Calculated properties

We ran DFT-HSE06 on orthorhombic Mg₁₄Si₅O₂₄ (Pbam) (biaxial ε_∥ = +1%, (001) plane) and found that its computed smallest direct gap is 6.614 eV, its E(ε) − E(0) is 2.069 meV/atom and its average in-plane stress (tensile positive) is 3.354 GPa.
We ran DFT-PBEsol on monoclinic AuGaSTe (Cc) and found that its computed smallest direct gap is 1.244 eV.
We ran HSE06+D3 on HSbS2 (C2/m) and found that its computed smallest direct gap is 2.288 eV.
When Ga2STe2 (Imm2) (-1.5% biaxial strain in the (100) plane) is calculated with DFT (LDA), the computed smallest direct gap is 1.297 eV.
We ran DFT-HSE06 on monoclinic CdTe₂O₅ (C2/c) and found that its computed smallest direct gap is 3.619 eV.
We ran DFT-r2SCAN on monoclinic Ge₂TeS₃ (C2) and found that its computed smallest direct gap is 2.024 eV.
When rhombohedral LiSc₂BiO₆ (R3) is calculated with HISS, the computed smallest direct gap is 4.785 eV and the hole conductivity effective mass (directional harmonic mean) is 1.884 m₀.
We ran rVV10 on PdTe2Br6 (P-1) (at 8 GPa) and found that its computed smallest direct gap is 0.933 eV.